Relaxed structures from a DFT study of Ge on P's site at the In core of the 30° Shockley partial in InP (F-43m)

They can include metastable forms and reference structures, such as a clean host or a free molecule. Learned potentials proposed many of the starting structures, and made any amorphous part.

The defect in the dipole's cell (GeIn288P287, charge +1), relaxed in r2SCAN:
576
Lattice="22.3452 -20.4671 0.9988 21.172 20.4671 -0.9253 0 0 16.707" pbc="T T T"
P 13.012 9.772 -0.392
P 27.512 9.783 -0.255
In 15.433 10.632 -0.276
In 29.909 10.641 -0.346
P 15.465 13.197 -0.261
P 17.895 6.387 -0.224
P 25.141 6.373 -0.188
In 20.312 7.227 -0.186
In 27.54 7.232 -0.242
P 20.284 9.782 -0.208
In 22.695 10.629 -0.202
P 22.699 13.185 -0.169
In 17.889 14.038 -0.18
In 25.104 14.037 -0.202
P 22.809 2.964 -0.098
In 17.969 3.836 -0.149
In 25.208 3.819 -0.117
P 17.978 16.599 -0.087
P 25.133 16.591 -0.122
In 20.397 17.468 -0.066
In 15.863 0.441 0.038
In 22.946 0.411 0.034
P 13.525 -0.481 0.141
In 20.702 -2.985 0.174
In 13.55 -3.034 0.293
In 27.961 -3.001 0.267
P 30.53 -7.235 0.397
P 32.973 -3.761 0.428
In 11.176 -6.565 0.481
In 32.958 -6.345 0.492
P 11.228 -4.05 0.492
P 8.739 -7.286 0.615
In 6.349 -3.008 0.735
In 35.415 -2.946 0.833
P 6.392 -0.446 0.868
In 4.059 0.469 0.984
P 42.945 -0.437 1.081
In 40.55 0.428 1.138
P 35.598 -0.391 1.225
P 4.409 3.002 1.239
In 6.862 3.832 1.303
P 6.923 6.387 1.421
In 35.924 3.903 1.514
P 9.976 -0.637 1.63
P 35.971 6.448 1.555
In 9.363 7.202 1.619
P 11.895 2.916 1.718
P 33.52 3.13 1.697
In 31.136 7.303 1.718
P 31.131 9.843 1.732
In 11.8 10.66 1.672
In 14.305 3.819 1.849
P 14.248 6.373 1.771
P 28.756 6.402 1.842
P 16.656 9.784 1.821
In 26.308 10.632 1.841
In 28.804 3.848 1.927
P 21.525 6.376 1.909
In 16.67 7.226 1.855
In 23.933 7.225 1.901
P 23.904 9.78 1.884
In 19.074 10.63 1.879
P 19.095 13.189 1.91
P 26.305 13.186 1.872
In 21.508 14.043 1.929
P 31.256 -0.46 2.028
P 19.185 2.974 1.96
P 26.418 2.971 1.979
In 21.596 3.821 1.981
P 21.574 16.601 2.018
In 23.983 17.469 1.993
P 24.163 -0.446 2.132
In 12.247 0.407 2.145
In 19.354 0.426 2.142
In 26.553 0.417 2.114
In 21.94 -16.617 2.239
P 16.953 -0.428 2.188
P 19.529 -17.482 2.282
P 22.007 -14.06 2.329
In 24.426 -13.21 2.338
In 21.994 -6.394 2.343
P 21.915 -3.84 2.272
In 17.103 -2.98 2.3
In 24.324 -2.998 2.288
In 33.5 0.658 2.324
In 17.205 -13.183 2.392
P 24.446 -10.653 2.371
P 17.202 -10.633 2.422
In 19.613 -9.79 2.374
In 26.869 -9.811 2.419
P 26.855 -7.252 2.39
P 19.582 -7.237 2.358
In 14.753 -6.399 2.446
P 14.709 -3.845 2.408
P 29.222 -3.845 2.375
In 31.644 -2.974 2.428
In 29.28 -6.407 2.465
In 9.965 -3.1 2.475
P 31.729 -10.69 2.565
In 12.375 -9.808 2.565
P 12.357 -7.262 2.607
P 34.167 -7.232 2.612
In 7.534 -6.436 2.713
In 36.599 -6.407 2.819
P 7.563 -3.886 2.772
In 7.822 0.429 2.8
P 36.664 -3.84 2.904
In 39.11 -3.015 3.001
P 2.971 -0.438 3.09
In 0.584 0.436 3.141
P 39.363 -0.461 3.212
In 36.976 0.38 3.299
P 8.136 2.927 3.376
P 37.101 2.961 3.553
In 10.594 3.722 3.744
P 10.586 6.305 3.73
In 34.774 7.282 3.659
In 32.372 3.992 3.817
P 32.348 6.518 3.8
In 13.003 7.205 3.839
P 13.009 9.777 3.778
In 29.922 10.665 3.834
In 27.546 7.25 3.931
P 27.522 9.802 3.923
In 15.433 10.629 3.9
P 15.461 13.193 3.917
P 15.531 2.964 3.973
P 30.034 2.972 3.986
In 17.955 3.817 4.033
P 17.89 6.373 3.955
P 25.149 6.382 3.99
In 20.307 7.222 3.992
P 20.288 9.78 3.969
In 22.699 10.634 3.975
P 22.716 13.193 4.007
In 17.884 14.034 4.001
In 25.124 14.053 3.974
P 22.814 2.971 4.079
In 25.211 3.827 4.059
P 17.953 16.594 4.093
P 25.195 16.614 4.053
In 20.372 17.46 4.113
P 27.736 -0.455 4.227
P 20.584 -0.437 4.221
In 15.667 0.422 4.24
In 22.976 0.42 4.215
In 30.121 0.394 4.158
P 23.132 -17.474 4.323
In 25.555 -16.612 4.333
In 18.323 -16.622 4.38
P 25.631 -14.056 4.43
In 20.803 -13.205 4.423
P 23.208 -7.244 4.438
In 18.379 -6.392 4.45
P 18.313 -3.84 4.384
P 25.556 -3.85 4.389
In 20.713 -2.989 4.355
In 27.975 -3.005 4.435
P 13.227 -0.435 4.37
P 18.392 -14.062 4.464
In 28.058 -13.211 4.501
P 20.815 -10.647 4.459
P 28.093 -10.649 4.519
In 16.004 -9.792 4.522
In 23.231 -9.8 4.456
P 15.975 -7.243 4.517
In 25.629 -6.407 4.468
In 13.477 -2.984 4.475
P 13.603 -10.647 4.618
In 30.523 -9.803 4.634
P 30.534 -7.228 4.574
P 32.99 -3.738 4.557
In 11.114 -6.352 4.668
In 32.956 -6.328 4.669
P 11.059 -3.764 4.686
P 8.733 -7.253 4.795
In 6.438 -3 4.902
In 35.457 -2.991 5.003
P 6.731 -0.44 4.992
In 4.286 0.428 5.13
In 33.596 0.652 5.136
P 42.89 -0.446 5.274
In 40.509 0.429 5.336
P 35.841 -0.477 5.436
P 4.444 2.982 5.406
In 6.885 3.815 5.461
P 6.934 6.376 5.585
In 35.961 3.909 5.654
P 35.984 6.453 5.729
In 9.367 7.202 5.789
In 11.798 10.663 5.845
P 11.843 2.884 5.924
P 33.578 3.104 5.87
P 14.235 6.349 5.946
In 31.135 7.306 5.901
P 31.13 9.845 5.913
In 14.277 3.788 6.034
In 28.808 3.846 6.044
P 28.756 6.401 6.01
In 16.658 7.214 6.029
P 16.651 9.775 5.996
In 26.305 10.629 6.019
P 19.19 2.975 6.136
P 21.525 6.377 6.086
In 23.933 7.225 6.076
P 23.901 9.779 6.061
In 19.071 10.624 6.054
P 19.097 13.184 6.085
P 26.298 13.18 6.056
In 21.51 14.042 6.1
In 23.989 17.479 6.149
P 31.487 -0.377 6.236
P 26.422 2.971 6.151
In 21.598 3.824 6.156
P 21.582 16.602 6.18
P 16.973 -0.437 6.288
P 24.164 -0.443 6.324
In 19.366 0.426 6.281
In 26.554 0.418 6.305
In 21.932 -16.612 6.416
P 19.52 -17.48 6.454
P 22.005 -14.056 6.505
In 24.421 -13.197 6.515
P 24.449 -10.641 6.547
P 19.583 -7.234 6.542
In 21.996 -6.393 6.524
P 14.71 -3.854 6.535
P 21.921 -3.838 6.454
P 29.257 -3.818 6.538
In 17.102 -2.987 6.459
In 24.332 -2.997 6.461
In 17.217 -13.179 6.563
P 17.207 -10.629 6.606
In 19.617 -9.787 6.553
In 26.874 -9.799 6.6
P 26.869 -7.237 6.567
In 14.759 -6.406 6.603
In 29.295 -6.386 6.644
In 31.681 -2.922 6.573
In 12.106 0.402 6.564
P 31.73 -10.691 6.741
In 12.374 -9.812 6.696
P 12.359 -7.268 6.695
P 34.163 -7.228 6.784
In 7.527 -6.45 6.905
In 9.929 -3.098 6.915
In 36.6 -6.425 7.007
P 7.531 -3.904 6.995
P 36.663 -3.862 7.098
In 39.102 -3.014 7.189
P 2.998 -0.426 7.185
In 7.68 0.443 7.225
In 0.602 0.437 7.272
P 39.352 -0.457 7.435
In 36.989 0.455 7.506
P 8.091 2.961 7.577
P 9.933 -0.626 7.739
P 37.121 3.006 7.726
In 34.771 7.307 7.82
In 10.562 3.739 7.941
In 32.359 3.941 7.935
P 10.577 6.315 7.908
P 13.014 9.768 7.943
P 32.362 6.48 7.968
In 13.001 7.201 8.01
In 29.908 10.642 8.016
P 15.556 2.972 8.146
P 30.007 3.021 8.149
P 17.894 6.388 8.132
In 27.54 7.232 8.103
P 20.283 9.783 8.148
P 27.512 9.783 8.1
In 15.434 10.625 8.078
P 15.468 13.188 8.101
In 17.967 3.837 8.205
In 25.209 3.823 8.23
P 25.141 6.376 8.167
In 20.31 7.229 8.168
In 22.694 10.63 8.152
P 22.699 13.186 8.187
In 17.891 14.036 8.175
In 25.103 14.038 8.152
P 25.133 16.592 8.233
In 30.178 0.477 8.259
P 22.81 2.967 8.257
P 17.983 16.597 8.259
In 20.402 17.466 8.284
P 20.545 -0.431 8.405
P 27.808 -0.442 8.384
In 15.861 0.441 8.393
In 22.95 0.414 8.397
P 23.139 -17.475 8.491
In 25.564 -16.614 8.494
In 20.704 -2.983 8.531
P 13.523 -0.481 8.494
In 18.355 -16.608 8.561
P 18.401 -14.052 8.641
P 25.634 -14.058 8.596
In 20.811 -13.198 8.602
P 20.822 -10.642 8.636
In 23.238 -9.795 8.635
P 23.218 -7.238 8.614
In 18.368 -6.385 8.628
In 25.638 -6.397 8.644
P 18.297 -3.83 8.562
P 25.569 -3.839 8.557
In 13.55 -3.034 8.647
In 27.99 -3 8.598
In 28.064 -13.223 8.669
P 28.094 -10.658 8.694
In 15.992 -9.782 8.697
P 15.958 -7.23 8.697
P 32.959 -3.75 8.704
P 13.578 -10.612 8.792
In 30.522 -9.808 8.813
P 30.53 -7.232 8.753
In 11.176 -6.564 8.836
P 11.227 -4.05 8.847
In 32.954 -6.342 8.854
P 8.738 -7.285 8.974
In 6.349 -3.007 9.089
In 35.41 -3.031 9.18
P 6.393 -0.445 9.223
In 4.059 0.468 9.341
P 35.712 -0.457 9.549
P 42.95 -0.44 9.451
In 40.558 0.428 9.52
P 4.408 3.001 9.593
In 6.861 3.829 9.656
In 35.989 3.935 9.824
P 6.922 6.383 9.774
In 33.534 0.668 9.927
P 35.978 6.468 9.893
P 9.976 -0.637 9.983
P 33.57 3.154 10.047
In 9.361 7.198 9.972
In 11.803 10.645 10.012
P 11.893 2.917 10.071
P 14.246 6.376 10.121
In 31.146 7.287 10.068
P 31.135 9.829 10.09
In 14.303 3.822 10.201
In 28.795 3.855 10.236
P 28.758 6.405 10.19
In 16.667 7.228 10.21
P 16.652 9.786 10.18
P 23.902 9.782 10.238
In 19.071 10.632 10.235
In 26.306 10.633 10.194
P 26.305 13.186 10.226
P 19.183 2.976 10.314
P 26.419 2.968 10.324
In 21.592 3.824 10.332
P 21.522 6.378 10.263
In 23.93 7.227 10.253
P 19.092 13.19 10.268
In 21.506 14.043 10.284
In 23.982 17.468 10.348
P 31.357 -0.419 10.411
P 21.572 16.601 10.373
P 16.95 -0.427 10.542
P 24.193 -0.441 10.484
In 12.246 0.408 10.498
In 19.349 0.427 10.495
In 26.593 0.416 10.459
P 19.535 -17.479 10.638
In 21.947 -16.614 10.594
P 21.932 -3.834 10.622
In 24.347 -2.996 10.635
P 22.009 -14.057 10.683
In 17.22 -13.174 10.737
In 24.428 -13.207 10.691
P 24.449 -10.648 10.724
In 19.619 -9.785 10.725
P 19.587 -7.232 10.711
P 26.865 -7.242 10.743
In 22.001 -6.389 10.695
P 29.24 -3.823 10.702
In 17.103 -2.979 10.655
P 17.207 -10.626 10.773
In 26.872 -9.804 10.774
In 14.754 -6.4 10.799
In 29.293 -6.392 10.829
P 14.709 -3.846 10.762
In 9.964 -3.1 10.829
In 31.684 -2.98 10.776
P 31.728 -10.698 10.92
In 12.376 -9.812 10.915
P 12.357 -7.265 10.96
P 34.167 -7.262 10.954
In 7.532 -6.434 11.068
P 7.562 -3.884 11.127
In 36.587 -6.408 11.175
In 7.824 0.429 11.153
P 36.682 -3.839 11.262
In 39.11 -3.018 11.342
P 2.972 -0.44 11.449
In 0.586 0.435 11.506
P 39.299 -0.448 11.575
In 36.941 0.483 11.663
P 8.136 2.927 11.729
P 37.109 3.028 11.905
In 34.782 7.276 12.009
In 10.594 3.722 12.098
P 10.586 6.303 12.084
P 32.363 6.473 12.149
P 13.006 9.775 12.132
In 32.328 3.944 12.159
In 13.003 7.206 12.192
In 29.922 10.663 12.184
P 15.528 2.968 12.327
P 29.989 3.007 12.337
P 17.887 6.375 12.31
P 25.147 6.383 12.34
In 20.304 7.224 12.346
In 27.543 7.25 12.279
P 20.285 9.781 12.324
P 27.521 9.801 12.274
In 15.425 10.638 12.257
In 22.697 10.634 12.329
P 15.452 13.203 12.277
In 25.123 14.053 12.329
P 22.812 2.97 12.427
In 17.953 3.818 12.387
In 25.207 3.829 12.404
P 22.715 13.193 12.362
In 17.876 14.042 12.354
P 17.948 16.605 12.445
P 25.193 16.614 12.408
In 30.154 0.466 12.513
In 20.369 17.46 12.467
P 27.791 -0.453 12.574
P 20.585 -0.438 12.569
In 15.664 0.425 12.593
In 22.977 0.419 12.555
P 23.131 -17.475 12.681
In 18.355 -16.6 12.736
In 25.553 -16.615 12.689
P 18.318 -3.84 12.735
P 25.575 -3.841 12.74
In 20.72 -2.99 12.705
P 13.225 -0.435 12.723
P 25.625 -14.061 12.785
P 18.396 -14.045 12.819
In 20.81 -13.196 12.777
P 20.818 -10.64 12.813
In 23.235 -9.795 12.81
P 23.213 -7.237 12.791
In 18.38 -6.392 12.802
In 25.636 -6.401 12.821
In 13.477 -2.985 12.829
In 28.004 -3.013 12.784
In 28.051 -13.221 12.854
P 28.081 -10.664 12.872
In 16.004 -9.794 12.874
P 30.526 -7.259 12.928
P 15.975 -7.245 12.869
Ge 32.983 -3.746 12.908
P 13.601 -10.654 12.97
In 30.508 -9.818 12.987
In 11.114 -6.355 13.022
In 32.954 -6.345 13.02
P 11.059 -3.766 13.04
P 8.734 -7.254 13.147
In 6.436 -2.999 13.257
P 6.735 -0.44 13.347
In 35.427 -3 13.365
In 4.291 0.427 13.484
P 42.864 -0.443 13.626
P 35.733 -0.421 13.749
In 40.478 0.435 13.694
P 4.446 2.98 13.76
In 6.886 3.813 13.815
P 6.934 6.373 13.938
In 35.979 3.926 14.032
P 35.976 6.462 14.093
In 9.366 7.199 14.143
P 33.559 3.147 14.243
In 31.138 7.295 14.247
In 11.803 10.653 14.21
In 33.545 0.651 14.256
P 11.844 2.885 14.279
P 14.232 6.354 14.304
P 31.131 9.835 14.257
In 14.276 3.792 14.39
In 28.778 3.861 14.427
P 21.525 6.376 14.438
P 28.751 6.409 14.363
In 16.656 7.218 14.384
In 23.933 7.223 14.429
P 16.648 9.779 14.35
P 23.901 9.778 14.414
In 19.068 10.628 14.408
In 26.305 10.626 14.371
P 19.093 13.188 14.435
P 26.299 13.178 14.409
P 19.191 2.974 14.487
P 26.405 2.967 14.498
In 21.599 3.822 14.508
In 21.507 14.043 14.454
P 21.577 16.603 14.535
In 23.986 17.478 14.504
P 16.972 -0.437 14.639
P 31.348 -0.43 14.648
In 19.366 0.425 14.63
In 26.547 0.413 14.636
P 24.159 -0.448 14.662
P 19.514 -17.477 14.817
In 21.93 -16.612 14.774
P 21.925 -3.839 14.807
In 17.103 -2.988 14.81
In 24.338 -3.001 14.812
P 22.001 -14.056 14.861
In 17.216 -13.176 14.923
In 24.418 -13.2 14.87
P 24.444 -10.644 14.902
In 19.616 -9.787 14.907
P 19.582 -7.234 14.896
P 26.862 -7.243 14.922
In 21.996 -6.394 14.876
P 14.71 -3.856 14.887
P 29.216 -3.827 14.927
In 12.107 0.404 14.918
P 17.204 -10.628 14.961
In 26.869 -9.803 14.952
P 12.36 -7.274 15.048
In 14.759 -6.409 14.956
In 29.292 -6.395 14.989
In 31.664 -3.015 14.972
P 31.731 -10.697 15.093
In 12.375 -9.819 15.051
P 34.165 -7.254 15.144
In 7.527 -6.449 15.256
P 7.531 -3.904 15.348
In 9.929 -3.098 15.268
In 36.581 -6.396 15.361
P 36.666 -3.825 15.465
P 2.995 -0.426 15.534
In 39.098 -3.009 15.551
In 0.599 0.437 15.615
In 7.682 0.444 15.58
P 39.284 -0.443 15.776
In 36.913 0.477 15.907
P 8.093 2.961 15.932
P 9.935 -0.627 16.093
P 37.102 3.024 16.109
In 34.764 7.302 16.198
In 10.563 3.741 16.296
P 10.577 6.317 16.264
P 32.35 6.488 16.321
In 32.323 3.952 16.358
In 13.001 7.204 16.373
P 15.558 2.972 16.5
P 29.974 3.023 16.516
P 27.738 -0.449 16.736
In 30.093 0.481 16.678
P 23.138 -17.476 16.845
In 25.564 -16.615 16.846
P 20.541 -0.433 16.753
In 18.341 -16.604 16.923
P 25.633 -14.059 16.95
P 18.295 -3.832 16.914
P 25.547 -3.848 16.925
P 18.395 -14.05 17
In 20.806 -13.2 16.958
In 28.063 -13.225 17.02
P 28.093 -10.66 17.046
P 20.818 -10.645 16.991
In 23.233 -9.799 16.989
P 23.211 -7.244 16.969
In 18.366 -6.387 16.981
In 25.63 -6.405 16.997
In 15.989 -9.785 17.055
P 15.956 -7.232 17.051
P 13.576 -10.615 17.15
In 30.521 -9.809 17.159
